First-principles data

r2SCAN+D3(BJ)-ATM predicts that Va_{Zr}^{×} in Pd2Si2Zr (space group Cmc21, no. 36) (30-atom supercell, referenced to the pure elements) has a defect formation enthalpy ΔH_f of 3.53 eV.
HSE gives Sb_{Ti}^{×} in BiSbSc2Ti2 (space group I4mm, no. 107) (30-atom supercell, referenced to the pure elements) (remark: doubtful: it includes the strain energy of another functional's geometry) a defect formation enthalpy ΔH_f of 0.43 eV.
r²SCAN gives a neutral Ge interstitial in Si3CGe2 (space group Cm) (36-atom cell, from the pure elements) a defect formation enthalpy ΔH_f of 3.21 eV.
HSE predicts that Va_{Ag}^{×} (site 4 of 5) in Ag5In3 (space group P3m1, no. 156) (Ag-rich case, periodic cell with 32 atoms) (remark: doubtful: it includes the strain energy of another functional's geometry) has a defect formation enthalpy ΔH_f of 0.57 eV.
SCAN+rVV10 gives Va_{Ni}^{×} in Al2Ni2Zn (space group P-3m1, no. 164) (30-atom supercell, referenced to the pure elements) (remark: doubtful: it includes the strain energy of another functional's geometry) a defect formation enthalpy ΔH_f of 1.69 eV.
PET-OMat-S (machine-learned potential) predicts that a neutral Ni vacancy (site 1 of 2) in Y2Ni2Te (space group P-6m2) (35-atom cell, from the pure elements) has a defect formation enthalpy ΔH_f of 1.09 eV.
GGA-PBEsol predicts that La_{i}^{×} in BLa2Pd4Pt2 (space group I4/mmm, no. 139) (36-atom supercell, referenced to the pure elements) has a defect formation enthalpy ΔH_f of 3.79 eV.
GGA-PBEsol gives Se_{S}^{×} (next to 4 Mg) in Cd3Mg3S2Se4 (space group P3m1, no. 156) (36-atom supercell, referenced to the pure elements) a defect formation enthalpy ΔH_f of 0.35 eV.